DFT results

| Crystal | System | Theory | Remark | Result |
|---|---|---|---|---|
| (101) face of α-cristobalite (SiO2) bearing 4.9 single silanols (≡Si–OH) per square nanometre | reaction O-GaMe2* + glycol → O-GaMe(OCH2CH2OH)* + CH4 (co-reactant's ligand exchange; following O-H* + GaMe3 → O-GaMe2* + CH4; the grafted Ga is bonded to one O and one OH of the surface), 1.63 nm² surface cell | HSE06-D3(BJ)//r2SCAN+rVV10 | not checked against measurements; includes a rearrangement of the surface | reactant E_ad (negative for exothermic adsorption) -1.23 eV |
| H-Ge(111) surface with each top Ge atom singly terminated | etch step (*Ge)Ge(OH)3 + HF(g) → *GeH + GeF(OH)3(g) (HF breaking the last Ge-Ge back bond), 1.25 nm² supercell | HSE06-D3(BJ)//r2SCAN+rVV10 with a ωB97M-V cluster correction | not checked against measurements | initial-state adsorption energy E_ad (negative for binding) -0.55 eV; E_rxn (non-interacting products minus non-interacting reactants) 0.16 eV; ΔE_rxn from isolated reactants to adsorbed products (before desorption) -0.14 eV; desorption energy of the gas-phase product 0.30 eV |